Computed values

Formula	Symmetry	Theory	Remark	Energy of formation [eV per atom]
InBi3Se2Te4	Imm2	PBEsol	-	-0.12
hafnium vanadium carbide Hf5VC6	C2/m	PBEsol	-	-0.88
barium scandium gold sulfide Ba2ScAuS6	Fm-3m	MS-PBEl	doubtful: it includes the strain energy of another functional's geometry	-1.10
sodium barium cadmium antimonide NaBaCdSb	P4/nmm	PET-OMat-S (machine-learned potential)	-	-0.42